a (001)-oriented stannite-type CuZn2GaS4 surface (terminated by half a plane of Zn over 2 S, from the bulk band edges) was studied in DFT-HSE06, where its ionization energy equals 5.65 eV.
A pair made of substitutional lithium on the zinc site and substitutional magnesium on the zinc site in InGaZnO4 (space group P2/m) (ordered alloy structure) was studied in PBE0, where its binding energy (positive if they attract) (Li_Zn(+1) + Mg_Zn(0) → Li_Zn–Mg_Zn(+1)) equals 0.12 eV, its binding energy (positive if they attract) (Li_Zn(0) + Mg_Zn(0) → Li_Zn–Mg_Zn(0)) equals 0.02 eV and its binding energy (positive if they attract) (Li_Zn(-1) + Mg_Zn(0) → Li_Zn–Mg_Zn(-1)) equals 0.03 eV.
Within DFT-HSE06, molybdenum hopping between interstitial positions in diamond-cubic C (q = 0) (remark: At the highest saddle the closed shell isn't the lowest electronic state) is found to have a migration barrier (in all three dimensions) of 4.31 eV.
A barium vacancy in Ba2YGaTe5 (space group Cmc2_1) (4a site at x = 0, y = 0.13, z = 0.36, growth conditions giving the lowest defect formation energy) was studied in r2SCAN+rVV10 with HSE06 band edges (remark: further charges may be stable), where its formation energy with Fermi level at valence band top (charge +2) equals 1.37 eV, its formation energy with Fermi level at valence band top (charge 0) equals 1.94 eV, its formation energy with Fermi level at valence band top (charge -1) equals 2.29 eV and its formation energy with Fermi level at valence band top (charge -2) equals 2.88 eV.